DFT results

compound; case; method; remark; Fermi-level-referenced Si 2p binding energy (calibrated with one measured line) [eV]
Pt(111)/a-SiO₂/Pt(111); "Si atom (bonded to 4 O at 1.62 to 1.63 Å; 3.0 Å into the amorphous SiO2 from the electrode's outer plane) in a stack"; r2SCAN ΔSCF; "atoms' shifts narrowly missed their lab check; one small model of the interface; the stack has a lower, rebuilt form; the oxide's binding energies are probably too high"; 102.25